Bi5Sb7, (010) film, about 13 Å thick ({11-20} on the underlying hexagonal axes), with P for the outermost Sb by HISS → valence band maximum below the vacuum level 4.94 eV
BaCaAsF, (101) film, about 8 Å thick (on the ordered crystal's own axes), with Pb for the outermost Ca by PBEsol → valence band maximum below the vacuum level 3.78 eV
Cd2Zn3STe4 [R3m], (11-20) surface, 8.6 Å film by LDA → valence band maximum below the vacuum level 5.52 eV
K2HfH6 (10-10) surface [P-62m], 21.7 Å film by WC → valence band maximum below the vacuum level 3.96 eV
CsScCdBr6 (11-20) surface [P312], 14.0 Å film by PBEsol → valence band maximum below the vacuum level 6.82 eV
Ca3SiO4Br2 [P-1], (110) surface, 8.8 Å film by r²SCAN+rVV10 → valence band maximum below the vacuum level 6.10 eV
CdHgS2 [R3m], (11-20) surface, 6.2 Å film by HSE06@PBE → valence band maximum below the vacuum level 6.34 eV
BaCuBSe3 (001) surface [C2/m], 7.1 Å film by PBEsol → valence band maximum below the vacuum level 4.29 eV
aluminum orthoniobate (001) surface [P2/c], 12.2 Å film by PBEsol → valence band maximum below the vacuum level 6.75 eV
MgHg2ZnS4 (11-20) surface [R3m], 6.0 Å film by AM05 → valence band maximum below the vacuum level 5.78 eV
Pb2Sn2S3Te (100) surface [P-1], 13.8 Å film by r²SCAN+rVV10 (remark: doubtful: the cells may differ in a second way, such as a distortion that only some of them made, so their differences needn't come from the stated change) → valence band maximum below the vacuum level 5.09 eV
ordered MoSe1.5Te0.5, neutral Te vacancy defect in a sheet, 36-atom cell by vdW-DF2 (remark: doubtful) → valence band maximum below the vacuum level 5.77 eV
BeZn3Se4 (11-20) surface [R3m], 7.8 Å film by r²SCAN+rVV10 → valence band maximum below the vacuum level 6.07 eV
HgGeSe (110) surface [Pmn21], 9.9 Å film by HSE12 → valence band maximum below the vacuum level 4.95 eV
Ba5Se4Te [Immm], (100) surface, 9.4 Å film by r²SCAN+D3(BJ)-ATM → valence band maximum below the vacuum level 4.14 eV
MgAs2, (001)-oriented film, about 8 Å thick, with P for the outermost As by optB88-vdW → valence band maximum below the vacuum level 4.59 eV
K2NiF4-type dibarium stannate (100) surface, 10.4 Å film by HSE06 → valence band maximum below the vacuum level 4.89 eV
Ba4N2HBr (11-20) surface [R-3m], 4.0 Å film by LDA → valence band maximum below the vacuum level 1.77 eV
GeSi2 (001) surface [Pmna], 5.5 Å film, hydrogen-capped by PBEsol → valence band maximum below the vacuum level 5.02 eV
Ba2AuP, (110) film, about 8 Å thick (on the ordered crystal's own axes) by HISS → valence band maximum below the vacuum level 3.13 eV
KLiRhF6 [P312], (11-20) surface, 7.8 Å film by HSE06 → valence band maximum below the vacuum level 7.89 eV
Mo2SeTe3 [P2/m], sheet, 1 layer by r²SCAN+rVV10 (remark: doubtful) → valence band maximum below the vacuum level 5.00 eV
ordered Si1.5Ge0.5C (100) surface [Pmn21], 9.3 Å film by vdW-DF3-opt2 → valence band maximum below the vacuum level 5.10 eV
MgCdTe2 [Pmc21], (110) surface, 7.9 Å film by HSE06 → valence band maximum below the vacuum level 6.09 eV
scheelite-type rubidium perrhenate (001) surface, 16.2 Å film by PBEsol → valence band maximum below the vacuum level 7.56 eV
Cs2In2As2O (010) surface [C2/m], 10.8 Å film by MS-PBEl → valence band maximum below the vacuum level 3.71 eV
ordered In0.5Ga0.5Te (101) surface [I4/mcm], 5.2 Å film by PBEsol → valence band maximum below the vacuum level 4.64 eV
ordered AlP0.5Sb0.5 (010) surface [Pmc21], 14.2 Å film by r2SCAN → valence band maximum below the vacuum level 4.83 eV
Al2BP3 (100) surface [Imm2], 3.6 Å film by HSE12s → valence band maximum below the vacuum level 6.33 eV
ordered Cs0.5Na2.5Bi (11-20) surface [P3m1], 10.9 Å film by LDA → valence band maximum below the vacuum level 2.74 eV
YHBrI [P-3m1], 2D sheet, 2 layers by LDA → valence band maximum below the vacuum level 6.36 eV
InGaSb2 [I-42d], (110) surface, 6.7 Å film by PBEsol → valence band maximum below the vacuum level 4.63 eV